DFT results

With DFT (r2SCAN), we obtain for the (110) surface of Ru4FeAl5 (P4/mmm) (6.3 Å film) (remark: doubtful) a work function of 4.8 eV.
Calculations on a (11-20) slab of rhombohedral SnMnTl2Cl6 (R-3) (thickness t = 11.1 Å) with MACE-MPA-0 (machine-learned potential) (remark: not the ground state) yield a γ_surf of 0.1 J/m2.
Calculations on neutral Mg_Zr in cubic InRhZrMg (F-43m) (32-atom supercell) with SCAN+rVV10 (remark: doubtful: the moment doesn't fit the electron count, so bands are partly filled on this k-mesh) yield a net spin magnetic moment per cell of 0.955 Bohr magnetons and a largest on-site spin moment of 0.052 Bohr magnetons.
Calculations on H_O in cubic double perovskite strontium aluminum tantalate (sublattice concentration 1/24) with MACE-MPA-0 (machine-learned potential) yield a substitutional energy of 4.6 eV.
With hybrid DFT (HSE06), we obtain for Na_Pd (site 1 of 3) in vysotskite (palladium sulfide) (P42/m) (dopant: Na, 12.5%) a calculated HOMO-LUMO gap of 0.000 eV, a net spin magnetic moment per cell of 0.998 Bohr magnetons and a largest on-site spin moment of 0.238 Bohr magnetons.
Calculations on a (110) slab of tetragonal Ni4CoFe2 (I4/mmm) (thickness t = 7.0 Å) with DFT-PBEsol yield a work function of 4.8 eV.
With hybrid DFT (HSE06), we obtain for a (001) slab of tetragonal CsO4Br (I41/amd) (thickness t = 7.4 Å) a γ_surf of 0.1 J/m2.
With DFT-PBEsol, we obtain for neutral Sb_P in orthorhombic Al3PAsSb (C2221) (24-atom supercell, referenced to the pure elements) (remark: doubtful: it relaxed to a cell whose proportions differ from the given one's by over 8%) a formation enthalpy of 1.2 eV.
Calculations on tetragonal Co4MoNbTi6 (I4/mmm) with DFT-PBEsol yield an average DOS within approximately ±0.4 eV of the Fermi level of 1.025 states/eV per atom, a modulus of rigidity (Hill average) of 52.27 GPa, a Hill-averaged Young's modulus of 143.2 GPa, a maximum zone-centre vibrational frequency of the computational cell of 329.6 1/cm, a mixing enthalpy with respect to P4/mmm Ti3MoCo2 and P4/mmm Ti3NbCo2 of 11.65 meV per atom and an isotropic Poisson ratio (VRH) of 0.370.
With DFT (r2SCAN), we obtain for neutral P_i in rhombohedral Al6GaPAs6 (R3m) (42-atom supercell) (remark: doubtful: the moment doesn't fit the electron count, so bands are partly filled on this k-mesh) a net spin magnetic moment per cell of 0.875 Bohr magnetons and a largest on-site spin moment of 0.260 Bohr magnetons.
Calculations on Ba6Os2N6O (R-3) with DFT (LDA) yield a net magnetization of 0.0 Bohr magnetons per atom.
With DFT (r2SCAN), we obtain for neutral V_As (next to 2 Bi and 4 Sb) in monoclinic BiSbAs2 (Pm) (32-atom supercell) an avg. 1NN radial relaxation around the defect (+ outward, − inward) of -0.110 Å and a maximum host-atom displacement of 0.998 Å.
Calculations on a (100) slab of tetragonal AlAu4Ti3 (I4/mmm) (thickness t = 11.0 Å) with DFT-PBEsol yield a γ_surf of 1.6 J/m2.
With DFT-PBEsol, we obtain for orthorhombic ordered Cd0.2Hg0.8S0.2Se0.8 (Imm2) (remark: without LO-TO splitting) an ω_max(Γ) of 232 1/cm.
Calculations on a (010) slab of orthorhombic Ca2MgSbBi (Cmc21) (thickness t = 8.7 Å) with N12-SX yield a calculated band gap of 0.9 eV.
Calculations on Ni2HfSi (Pmma) with vdW-DF-cx yield a calculated band gap of 0.0 eV.
With HISS, we obtain for Mo_W (14-fold site) in tetragonal CrW4Ta3 (P4/mmm) (sublattice concentration 1/16) an average DOS within approximately ±0.4 eV of the Fermi level of 0.479 states/eV per atom.
With hybrid DFT (HSE06), we obtain for an atomically thin sheet of Sn2HfS2Se4 an E_vac − E_CBM of 5.3 eV.
Calculations on neutral Zn_Sc in monoclinic Zn9Sc2Ca (C2/m) (36-atom supercell, referenced to the pure elements) with r²SCAN+D3(BJ)-ATM yield a formation enthalpy of 1.2 eV.
Calculations on monoclinic ordered Li2Zr0.5Ti0.5O3 (C2) with SevenNet-l3i5 (machine-learned potential) yield a modulus of rigidity (Hill average) of 59.20 GPa, a Hill-averaged Young's modulus of 150.3 GPa, a maximum zone-centre vibrational frequency of the computational cell of 693.4 1/cm, a mixing enthalpy with respect to C2/c Li2TiO3 and C2/c Li2ZrO3 of 4.546 meV per atom, an isotropic Poisson ratio (VRH) of 0.270 and a longitudinal sound speed in the polycrystalline material of 7.069 km s⁻¹.
With OFR2, we obtain for trigonal ordered Hf0.375Zr0.5Ti0.125N (P3m1) an average DOS within approximately ±0.4 eV of the Fermi level of 0.279 states/eV per atom.
With hybrid DFT (HSE06), we obtain for Sb substituting for Zn (next to 2 S and 2 Se) in Cd2Zn3S2Se3 (Imm2) (1 in 9) a calculated largest gap near EF of 1.065 eV, a calculated HOMO-LUMO gap of 0.324 eV, a net spin magnetic moment per cell of 1 Bohr magnetons and a largest on-site spin moment of 0.438 Bohr magnetons.
With SevenNet-0 (machine-learned potential), we obtain for monoclinic Ga2Cd2ZnLa2 (Cm) a bulk modulus K of 57 GPa.
Calculations on Li_Zn (6-fold site) in hexagonal Zn2Ta (P63/mmc) (sublattice concentration 1/24) with r²SCAN+SOC (remark: doubtful: it includes the strain energy of another functional's geometry) yield a substitutional energy of 0.9 eV.
Calculations on SrMgLaIn (F-43m) with DFT-PBEsol yield an a-axis length of 7.927 Å.
With DFT (r2SCAN), we obtain for neutral V_Al in gamma-titanium aluminide (P4/mmm) (32-atom supercell) an average DOS within approximately ±0.4 eV of the Fermi level of 0.834 states/eV per atom.
With DFT-PBEsol, we obtain for monoclinic ZnLiNaSe2 (C2/m) a volume of 22 Å^3/atom.
With hybrid DFT (HSE06), we obtain for monoclinic ZnPdPt2Mg4 (C2/m) a calculated band gap of 0.0 eV.
With DFT (r2SCAN), we obtain for the (100) surface of MnPd2Ga (I4/mmm) (4.0 Å film) an average DOS within approximately ±0.2 eV of the Fermi level of 0.449 states/eV per atom, a spin polarization near EF of 4.96 % and a largest on-site spin moment of 4.428 Bohr magnetons.
Calculations on Au_Zn (site 2 of 5) in trigonal Zn5MgTe6 (P3m1) (sublattice concentration 1/15) with PBEsol+D3(BJ) (remark: doubtful: it includes the strain energy of another functional's geometry) yield a substitutional energy of 1.4 eV.
With DFT (r2SCAN), we obtain for Al_Ga in tetragonal Ga2Au2Y (I4/mmm) (sublattice concentration 1/10) an a-axis length of 4.041 Å, a lattice parameter c of 12.07 Å, an average distance from the impurity site to the 8 nearest atoms of 2.718 Å and a relative change in volume per atom of -0.049 %.
With DFT (r2SCAN), we obtain for a (100) slab of tetragonal NbTiHf2N4 (I-4m2) (thickness t = 6.6 Å) a work function of 2.3 eV.